Crystal & Case & Theory & Remark & Vertical CTL (+1 → 0) referenced to the VBM of a-In₂O₃ [eV] & Ionic relaxation energy in charge state 0 after a vertical transition from charge state +1 [eV] & ΔQ (+1/0) [amu^½ Å] \\
\hline
interstitial O near the interface of amorphous HfO2 on amorphous In2O3 & 2.4 Å into the amorphous HfO2 from interface 1, bonded to 1 Hf + 2 O at charge +2, bonded to 2 Hf + 2 In at charge -2 & HSE06 & one site in one model; the glass itself may hold the carrier; the defect moves or rebonds away from this site; this method missed its lab check & 2.29 & 1.52 & 4.6 \\